First-principles data

When Al2CO (R-3m) is calculated with r²SCAN, the net magnetic moment is 0.00 μB/atom.
We ran r²SCAN on Pt2Al (Pnma) and found that its net magnetic moment is 0.00 μB/atom.
We ran r²SCAN on TbFeSi2 (Cmcm) (remark: 4f moments left out) and found that its net magnetic moment is 0.00 μB/atom.
When VOCl (Pmmn) is calculated with r2SCAN+rVV10, the net magnetic moment is 0.00 μB/atom.
We ran revTPSS on V12Ni (R-3m) and found that its net magnetic moment is 0.08 μB/atom.
We ran r2SCAN+rVV10 on Y2CuGe (Amm2) and found that its net magnetic moment is 0.00 μB/atom.
When Fe38O39 (P-1) is calculated with r2SCAN+U, the net magnetic moment is 0.00 μB/atom.
When La2Mg7 (R-3m) is calculated with r2SCAN+rVV10, the net magnetic moment is 0.00 μB/atom.
We ran HSE06 on KCuTe (P63/mmc) and found that its net magnetic moment is 0.00 μB/atom.
We ran r²SCAN on KTi6O12 (I4/m) (remark: the magnetic order is undecided) and found that its net magnetic moment is 0.05 μB/atom.
When Mg5Rh3 (I4/mmm) is calculated with r²SCAN, the net magnetic moment is 0.00 μB/atom.
When LiY(SeO4)2 (I-4) is calculated with r²SCAN, the net magnetic moment is 0.00 μB/atom.